Re on amorphous HfSiO4 by DFT (r2SCAN) (remark: a learned potential made the glass; this method failed a lab check: effective work function on HfO₂) => effective metal work function 4.442 eV
Ag₃Hf–a-HfSiO₄ interface by DFT (r2SCAN) (remark: a learned potential made the glass; this method failed a lab check: effective work function on HfO₂) => effective metal work function 3.801 eV
Rh₃W–a-SiO₂ interface by DFT (r2SCAN) (remark: a learned potential made the glass) => effective metal work function 4.357 eV, separated-electrode WF 4.540 eV, unrelaxed W_sep 0.693 J m⁻²
AlMo on amorphous HfO2 by DFT (r2SCAN) (remark: a learned potential made the glass; this method failed a lab check: effective work function on HfO₂) => effective metal work function 3.690 eV
LaRh on amorphous ZrO2 by DFT (r2SCAN) (remark: a learned potential made the glass; this method failed a lab check: effective work function on HfO₂) => effective metal work function 3.587 eV
OsRu–a-Al₂O₃ interface by DFT (r2SCAN) (remark: a learned potential made the glass; this method failed a lab check: effective work function on HfO₂) => effective metal work function 4.627 eV
AgTi–a-ZrO₂ interface by DFT (r2SCAN) (remark: a learned potential made the glass; this method failed a lab check: effective work function on HfO₂) => effective metal work function 3.826 eV
crystalline MoAlN₂–a-HfSiO₄ interface, with 7 O/nm² at the interface by DFT (r2SCAN) (remark: a learned potential made the glass; this method failed its lab check) => effective metal work function 5.179 eV
Pt3La on amorphous HfO2 by DFT (r2SCAN) (remark: a learned potential made the glass; this method failed a lab check: effective work function on HfO₂) => effective metal work function 4.081 eV
crystalline Mo₃ZrN₄–a-HfO₂ interface, with 7 O/nm² at the interface by DFT (r2SCAN) (remark: a learned potential made the glass; this method failed its lab check) => effective metal work function 4.119 eV
crystalline MoTaN₂–a-ZrO₂ interface, with 4.5 O/nm² at the interface by DFT (r2SCAN) (remark: a learned potential made the glass; this method failed its lab check) => effective metal work function 4.687 eV
crystalline Hf₃ZrC₄–a-ZrO₂ interface by DFT (r2SCAN) (remark: a learned potential made the glass; this method failed its lab check) => effective metal work function 4.551 eV
Pt₃Ir–a-SiO₂ interface by DFT (r2SCAN) (remark: a learned potential made the glass) => effective metal work function 5.147 eV, separated-electrode WF 5.374 eV, unrelaxed W_sep 0.464 J m⁻²
largely disordered AlZn–a-HfO₂ interface, with 2 O/nm² at the interface by DFT (r2SCAN) (remark: a learned potential made the glass; this method failed its lab check) => effective metal work function 3.642 eV
crystalline MoWN₂–a-ZrO₂ interface, with 7 O/nm² at the interface by DFT (r2SCAN) (remark: a learned potential made the glass; this method failed its lab check) => effective metal work function 4.372 eV
rhenium–a-Al₂O₃ interface by DFT (r2SCAN) (remark: a learned potential made the glass; this method failed a lab check: effective work function on HfO₂) => effective metal work function 4.354 eV